Computed values

| Crystal | Theory | Size of the spin polarisation at Fermi level [%] |
|---|---|---|
| B2 MnNi | DFT-r2SCAN | 40 |